DFT results

r2SCAN with HSE06 band edges run on gallium phosphide (110) contacted by samarium (remark: this method failed a lab check: a barrier's change between two contacts on one III–V crystal; this method failed a lab check: a barrier's change between two nitrides or other such compounds on Si or Ge; 4f levels left out) finished: electron barrier = 1.04 eV, hole barrier = 1.19 eV
r2SCAN+rVV10 with HSE06 band edges run on hexagonal Ta2GaC(0001)/cubic xenon(100) stack, fit 3 (remark: this method failed a lab check: a barrier's change between two metals on one substrate) finished: electron barrier = 3.63 eV, hole barrier = 3.33 eV
r2SCAN+rVV10 with HSE06 band edges run on cubic calcium(100)/cubic germanium(100) stack, fit 2 (remark: this method failed a lab check: a barrier's change between two metals on one substrate) finished: electron barrier = 0.155 eV, hole barrier = 0.516 eV
r2SCAN+rVV10 with HSE06 band edges run on I41md NbP(001) on P-4m2 AlInAs2(100) [zincblende (110)], fit 4 (remark: this method failed a lab check: a barrier's change between two metals on one substrate) finished: electron barrier = 0.748 eV, hole barrier = 0.650 eV
r2SCAN+rVV10 with HSE06 band edges run on body-centered cubic vanadium(100)/cubic barium zirconate (100) stack (remark: this method failed a lab check: a barrier's change between two metals on one substrate) finished: electron barrier = 1.08 eV, hole barrier = 3.60 eV
r2SCAN+rVV10 with HSE06 band edges run on tetragonal tantalum dioxide (101)/rhombohedral zinc hexafluorostannate (01-12) stack, fit 2 (remark: this method failed a lab check: a barrier's change between two metals on one substrate) finished: electron barrier = 1.15 eV, hole barrier = 5.18 eV
r2SCAN+rVV10 with HSE06 band edges run on Pm-3m PrHg(100) on P4/nmm WO3(001) (remark: this method failed a lab check: a barrier's change between two metals on one substrate; 4f levels left out) finished: electron barrier = -0.989 eV, hole barrier = 2.65 eV
r2SCAN with HSE06 band edges run on GdSi on CdZnTe2(001) (remark: this method failed a lab check: a barrier's change between two contacts on one III–V crystal; this method failed a lab check: a barrier's change between two nitrides or other such compounds on Si or Ge; 4f levels left out) finished: electron barrier = 0.440 eV, hole barrier = 1.04 eV
r2SCAN with hybrid band edges run on a-Zr0.7Al0.3O1.59N0.18/gallium nitride (remark: a learned potential made the glass; this method failed a lab check: barrier for electrons) finished: electron barrier = 1.40 eV
r2SCAN+rVV10 with HSE06 band edges run on P63/mmc Dy(0001) on R-3m RbErS2(10-14) (remark: this method failed a lab check: a barrier's change between two metals on one substrate; 4f levels left out) finished: electron barrier = 0.187 eV, hole barrier = 2.98 eV
r2SCAN+rVV10 with HSE06 band edges run on hexagonal hafnium(0001)/trigonal SrZn2As2(0001) stack (remark: this method failed a lab check: a barrier's change between two metals on one substrate) finished: electron barrier = 0.369 eV, hole barrier = 0.718 eV
r2SCAN with HSE06 band edges run on germanium(100) contacted by gadolinium monosilicide (remark: 4f levels left out) finished: electron barrier = 0.337 eV, hole barrier = 0.315 eV
r2SCAN+rVV10 with HSE06 band edges run on orthorhombic scandium digermanide (010)/rhombohedral magnesium cyanamide (11-20) stack, fit 3 (remark: this method failed a lab check: a barrier's change between two metals on one substrate) finished: electron barrier = 1.19 eV, hole barrier = 3.83 eV
r2SCAN+rVV10 with HSE06 band edges run on cubic niobium-tin(111)/rhombohedral RbLuO2(10-14) stack, fit 2 (remark: this method failed a lab check: a barrier's change between two metals on one substrate) finished: electron barrier = 1.20 eV, hole barrier = 3.97 eV
r2SCAN+rVV10 with HSE06 band edges run on face-centered cubic palladium(110)/rhombohedral IGZO(11-20) stack (remark: this method failed a lab check: a barrier's change between two metals on one substrate) finished: electron barrier = 0.595 eV, hole barrier = 2.39 eV
r2SCAN+rVV10 with HSE06 band edges run on hexagonal rhenium(0001)/silica(101) [P4_12_12] stack (remark: this method failed a lab check: a barrier's change between two metals on one substrate) finished: electron barrier = 2.90 eV, hole barrier = 4.66 eV
r2SCAN+rVV10 with HSE06 band edges run on monolayer SnS on In(101) (remark: this method failed a lab check: a barrier's change between two contacts, against spectra) finished: electron barrier = 0.725 eV, hole barrier = 1.41 eV
r2SCAN+rVV10 with HSE06 band edges run on tetragonal niobium tetratelluride (111)/hexagonal molybdenum disulfide (0001) stack (remark: this method failed a lab check: a barrier's change between two metals on one substrate) finished: electron barrier = 0.484 eV, hole barrier = 0.963 eV
r2SCAN+rVV10 with HSE06 band edges run on hexagonal Mo2GaC(0001)/cubic manganese sulfide (100) stack (remark: this method failed a lab check: a barrier's change between two metals on one substrate) finished: electron barrier = 0.935 eV, hole barrier = 1.88 eV
r2SCAN+rVV10 with HSE06 band edges run on hexagonal lanthanum(0001)/cubic calcium oxide (100) stack (remark: this method failed a lab check: a barrier's change between two metals on one substrate) finished: electron barrier = 1.00 eV, hole barrier = 4.31 eV
r2SCAN+rVV10 with HSE06 band edges run on face-centered cubic gold(110)/wurtzite-stannite Cu2CdSiS4(010) stack (remark: this method failed a lab check: a barrier's change between two metals on one substrate) finished: electron barrier = 1.16 eV, hole barrier = 1.19 eV
r2SCAN+rVV10 with HSE06 band edges run on C49 zirconium disilicide (021)/orthorhombic barium zinc fluoride (010) stack (remark: this method failed a lab check: a barrier's change between two metals on one substrate) finished: electron barrier = 2.13 eV, hole barrier = 5.04 eV
r2SCAN+rVV10 with HSE06 band edges run on osmium(10-10) contact to 1L-MoSi2N4 (remark: this method failed a lab check: a barrier's change between two contacts, against spectra) finished: electron barrier = 0.515 eV, hole barrier = 1.86 eV
r2SCAN+rVV10 with HSE06 band edges run on Fm-3m Au(111) on R-3m NiCl2(0001) (remark: this method failed a lab check: a barrier's change between two metals on one substrate) finished: electron barrier = 1.21 eV, hole barrier = 3.03 eV
r2SCAN+rVV10 with HSE06 band edges run on orthorhombic tungsten ditelluride (001)/cubic aluminum antimonide (110) stack (remark: this method failed a lab check: a barrier's change between two metals on one substrate) finished: electron barrier = 1.20 eV, hole barrier = 0.353 eV
r2SCAN+rVV10 with HSE06 band edges run on cubic cobalt disilicide (110)/pyrochlore-type lanthanum zirconate (110) stack (remark: this method failed a lab check: a barrier's change between two metals on one substrate) finished: electron barrier = 2.04 eV, hole barrier = 3.51 eV
r2SCAN+rVV10 with HSE06 band edges run on zinc(0001) in contact with silica(0001) (quartz structure) finished: electron barrier = 2.36 eV
r2SCAN+rVV10 with HSE06 band edges run on gold(111) in contact with gallium oxide (0001) (corundum structure) finished: electron barrier = 2.71 eV [experiment: Au on Ga2O3 (β): Schottky barrier for electrons 1.07 eV (n-type, e-beam evaporated contact, ideality factor 1.02, I-V)]
r2SCAN+rVV10 with HSE06 band edges run on cubic Laves phase ScNi2(111)/trigonal gallium phosphate (0001) stack (remark: this method failed a lab check: a barrier's change between two metals on one substrate) finished: electron barrier = 1.30 eV, hole barrier = 5.42 eV
r2SCAN+rVV10 with HSE06 band edges run on Fm-3m Cu(100) on Pnma Ca2Si(001) (remark: this method failed a lab check: a barrier's change between two metals on one substrate) finished: electron barrier = 0.406 eV, hole barrier = 0.270 eV
r2SCAN+rVV10 with HSE06 band edges run on tetragonal molybdenum dioxide (101)/tetragonal tellurium dioxide (100) stack (remark: this method failed a lab check: a barrier's change between two metals on one substrate) finished: electron barrier = 1.42 eV, hole barrier = 2.70 eV
r2SCAN+rVV10 with HSE06 band edges run on hexagonal hafnium(10-11)/tetragonal AlGaAs2(100) [zincblende (110)] stack (remark: this method failed a lab check: a barrier's change between two metals on one substrate) finished: electron barrier = 0.644 eV, hole barrier = 1.11 eV